With r2SCAN on HSE06 geometries, we obtain for a nearest-neighbor v_O–C_O pair in ferroelectric orthorhombic hafnium(IV) oxide (charge +3, spin 1/2, on the O site with 3 Hf at a mean 2.10 Å and the O site with 4 Hf at a mean 2.18 Å, about C1 symmetry, nucleus: O with 3 Hf at 2.03 to 2.14 Å, 2.66 Å from the atom with the most spin) (remark: the electron may be partly the host's own) a quadrupole coupling eQVzz/h of ¹⁷O of 1.81 MHz and a net spin on the atom (in its Voronoi cell) of 0.039 electrons.